DFT results

crystal & space group & method & result \\
\hline
CrMnTiW & F-43m, No. 216 & r2SCAN meta-GGA & unscreened Drude ħω_p 5.02 eV; lowest plasmon energy 10.90 eV; opaque-surface solar absorptance α_sol 41 %; daylight transmittance of a 10 nm film 11 %; average interband contribution to Im(ε) in the 800–2500 nm range 27 \\
chalcopyrite GeMgSb2 & - & r²SCAN+rVV10 & electric field gradient (EFG) Vzz at magnesium nuclei 0.67 ×10²¹ V/m²; Mg quadrupolar asymmetry parameter ηQ 0.00; Mg quadrupolar coupling magnitude 3.24 MHz; highest nuclear quadrupole resonance frequency of magnesium 0.973 MHz; electric field gradient (EFG) Vzz at germanium nuclei 0.73 ×10²¹ V/m²; Ge quadrupolar asymmetry parameter ηQ 0.00 \\
Ag2Au2Sn & P4/mbm, No. 127 & r2SCAN meta-GGA & imaginary part of the interband dielectric function at 0.5 eV 108; imaginary part of the interband dielectric function at 0.75 eV 86; imaginary part of the interband dielectric function at 1 eV 71; imaginary part of the interband dielectric function at 1.25 eV 34; imaginary part of the interband dielectric function at 1.5 eV 20; imaginary part of the interband dielectric function at 2 eV 12 \\
MgYZn2 & P63/mmc, No. 194 & r2SCAN meta-GGA & electric field gradient (EFG) Vzz at zinc nuclei -0.63 ×10²¹ V/m²; Zn quadrupolar asymmetry parameter ηQ 0.00; Zn quadrupolar coupling magnitude 1.85 MHz; highest nuclear quadrupole resonance frequency of zinc 0.554 MHz \\
Ga4Pt2Sr & Pnma, No. 62 & r2SCAN meta-GGA & Sr 4d partial density of states at the Fermi level per eV per Sr atom 0.37; Pt 5d partial density of states at the Fermi level per eV per Pt atom 0.22; Ga 4s partial density of states at the Fermi level per eV per Ga atom 0.068; Ga 4p partial density of states at the Fermi level per eV per Ga atom 0.34 \\
Ag3InSn2 & Cmcm & r2SCAN meta-GGA & closest Ag–Ag contact distance 2.82 Å; minimum silver–indium bond distance d_min 2.85 Å; minimum silver–tin bond distance d_min 2.88 Å \\
RaIr2O6 & P-31m & HSE06 hybrid DFT & calculated minimum direct band gap 1.56 eV \\
BrSb5Sr8 & I-4, No. 82 & r²SCAN+rVV10 & average atomic basin volume of strontium from Bader analysis 21.8 Å^3; average atomic basin volume of antimony from Bader analysis 54.8 Å^3; average atomic basin volume of bromine from Bader analysis 42.2 Å^3 \\